## aqueous conversion of [Y(C3H2O4)(OH)(H2O)4] (pentagonal bipyramidal, singlet, ligand bound by 2 carboxyl O) to [Y(C3H2O4)(OH)(H2O)6] (dodecahedral, singlet, ligand bound by 1 carboxyl O), balanced by liquid water; ligand, in any protonation state: malonate
ωB97M-V/SMD//B3LYP-D4 with no outer waters results
remark: not checked against measurements
standard ΔG at 25 °C: 23.7 kJ/mol

## aqueous conversion of [WO3(C2H3NO2)]²⁻ (distorted trigonal bipyramidal, singlet, ligand bound by 1 O on N and 1 carbonyl O) to [WO3(C2H3NO2)(H2O)]²⁻ (octahedral, singlet, ligand bound by 1 O on N and 1 carbonyl O), balanced by liquid water; ligand, in any protonation state: acetohydroxamate
PBE0-D3(BJ)/SMD//B3LYP-D4 with no outer waters results
remark: not checked against measurements
standard ΔG at 25 °C: 19.5 kJ/mol

## aqueous conversion of [Ru(C2H7NO)2(H2O)2]²⁺ (octahedral, singlet, ligand bound by 2 alcohol OH and 2 amine N, protonated at coordinated alcohol O ×2) to [Ru(C2H7NO)2(H2O)3]²⁺ (octahedral, singlet, ligand bound by 1 alcohol OH and 2 amine N, protonated at alcohol O and coordinated alcohol O), balanced by liquid water; ligand, in any protonation state: ethanolamine
ωB97M-V/SMD//B3LYP-D4 with 12 explicit outer waters and a learned potential's vibrations results
remark: not checked against measurements; unsure by about 10 kJ/mol
standard ΔG at 25 °C: 20.0 kJ/mol

## the aqueous conversion of [Ti(NH2OH)(H2O)5]³⁺ (octahedral, doublet, ligand bound by 1 O on N, protonated at amine N) to [Ti(NH2OH)(H2O)6]³⁺ (pentagonal bipyramidal, doublet, ligand bound by 1 O on N, protonated at amine N), balanced by liquid water; ligand, in any protonation state: hydroxylamine
ωB97M-V/SMD//B3LYP-D4 with 12 explicit outer waters and a learned potential's vibrations results
remark: not checked against measurements; unsure by about 10 kJ/mol
standard ΔG at 25 °C: 14.0 kJ/mol

## aqueous conversion of [Bi(C2H3O2)2(H2O)5]⁺ (distorted dodecahedral, singlet, ligand bound by 3 carboxyl O) to [Bi(C2H3O2)2(H2O)3]⁺ (capped trigonal prismatic, singlet, ligand bound by 4 carboxyl O), balanced by liquid water; ligand, in any protonation state: acetate
r²SCAN-D4/SMD//B3LYP-D4 with no outer waters results
remark: not checked against measurements
standard ΔG at 25 °C: -12.3 kJ/mol

## aqueous conversion of [Mg(C6H5O7)(OH)(H2O)2]²⁻ (octahedral, singlet, ligand bound by 1 alcohol OH and 2 carboxyl O, protonated at coordinated alcohol O) to [Mg(C6H5O7)(OH)(H2O)]²⁻ (trigonal bipyramidal, singlet, ligand bound by 1 alcohol OH and 2 carboxyl O, protonated at coordinated alcohol O), balanced by liquid water; ligand, in any protonation state: citrate
ωB97M-V/SMD//B3LYP-D4 with no outer waters results
remark: not checked against measurements
standard ΔG at 25 °C: 7.6 kJ/mol

## aqueous conversion of [Ca(NH2OH)(OH)(H2O)6]⁺ (dodecahedral, singlet, ligand bound by 1 amine N, protonated at O on N) to [Ca(NH2O)(H2O)6]⁺ (capped trigonal prismatic, singlet, ligand bound by 1 O on N), balanced by liquid water; ligand, in any protonation state: hydroxylamine
ωB97M-V/SMD//B3LYP-D4 with no outer waters results
remark: not checked against measurements
standard ΔG at 25 °C: 5.0 kJ/mol

## aqueous conversion of [TiF2(OH)2(H2O)2]⁻ (distorted octahedral, doublet) to [TiF2(OH)2(H2O)]⁻ (trigonal bipyramidal, doublet), water gained or lost referenced to the liquid
LC-ωPBE-D3(BJ)/SMD//B3LYP-D4 with no outer waters results
remark: not checked against measurements
standard ΔG at 25 °C: -5.5 kJ/mol

## aqueous conversion of [Co(C2H3O2)2(H2O)4]⁺ (octahedral, singlet, ligand bound by 2 carboxyl O) to [Co(C2H3O2)(C2H4O2)(OH)(H2O)3]⁺ (octahedral, quintet, ligand bound by 2 carboxyl O, protonated at carboxyl O), balanced by liquid water; ligand, in any protonation state: acetate
r²SCAN-D4/SMD//B3LYP-D4 with no outer waters results
remark: not checked against measurements
standard ΔG at 25 °C: 41.9 kJ/mol

## the aqueous conversion of [Ce(C2O4)(H2O)7]⁺ (capped square antiprismatic, doublet, ligand bound by 2 carboxyl O) to [Ce(C2O4)(H2O)6]⁺ (square antiprismatic, doublet, ligand bound by 2 carboxyl O), balanced by liquid water; ligand, in any protonation state: oxalate
ωB97M-V/SMD//B3LYP-D4 with 12 explicit outer waters and a learned potential's vibrations results
remark: not checked against measurements; unsure by about 10 kJ/mol
standard ΔG at 25 °C: 9.0 kJ/mol

## aqueous conversion of [Co(C2H5O7P2)(H2O)3] (octahedral, quintet, ligand bound by 1 alcohol O and 2 phosphoryl O, protonated at phosphoryl O ×2) to [Co(C2H5O7P2)(H2O)4] (octahedral, quintet, ligand bound by 2 phosphoryl O, protonated at phosphoryl O ×2), balanced by liquid water; ligand, in any protonation state: 1-hydroxyethane-1,1-diphosphonate
ωB97M-V/SMD//B3LYP-D4 with no outer waters results
remark: not checked against measurements; a ligand is largely a radical, so the oxidation state is only formal
standard ΔG at 25 °C: 5.4 kJ/mol

## aqueous conversion of [Cd(C3H2O4)(OH)(H2O)3]⁻ (distorted trigonal bipyramidal, singlet, ligand bound by 1 carboxyl O) to [Cd(C3H2O4)(OH)(H2O)]⁻ (tetrahedral, singlet, ligand bound by 2 carboxyl O), balanced by liquid water; ligand, in any protonation state: malonate
ωB97M-V/SMD//B3LYP-D4 with no outer waters results
remark: not checked against measurements
standard ΔG at 25 °C: -15.3 kJ/mol

## aqueous conversion of [TiCl(OH)3(H2O)2]⁻ (distorted octahedral, doublet) to [TiCl(OH)3]⁻ (tetrahedral, doublet), water gained or lost referenced to the liquid
LC-ωPBE-D3(BJ)/SMD//B3LYP-D4 with no outer waters results
remark: not checked against measurements
standard ΔG at 25 °C: -8.8 kJ/mol

## the aqueous conversion of [NbO(H3SiO4)2(OH)(H2O)2] (distorted octahedral, singlet, ligand bound by 2 O, protonated at O ×6) to [NbO(H3SiO4)2(OH)(H2O)] (square pyramidal, singlet, ligand bound by 2 O, protonated at O ×6), balanced by liquid water; ligand, in any protonation state: silicate
r²SCAN-D4/SMD//B3LYP-D4 with no outer waters results
remark: not checked against measurements
standard ΔG at 25 °C: 7.7 kJ/mol

## aqueous conversion of [BaBr(H2O)7]⁺ (distorted dodecahedral, singlet) to [BaBr(H2O)6]⁺ (pentagonal bipyramidal, singlet), water gained or lost referenced to the liquid
r²SCAN-D4/SMD//B3LYP-D4 with no outer waters results
remark: not checked against measurements
standard ΔG at 25 °C: 9.6 kJ/mol

## aqueous conversion of [TaO(C2H4NO2)(OH)4]²⁻ (distorted octahedral, singlet, ligand bound by 1 amine N) to [TaO(C2H4NO2)(OH)4]²⁻ (octahedral, singlet, ligand bound by 1 carboxyl O), ligand, in any protonation state: glycinate
r²SCAN-D4/SMD//B3LYP-D4 with no outer waters results
remark: not checked against measurements
standard ΔG at 25 °C: -6.9 kJ/mol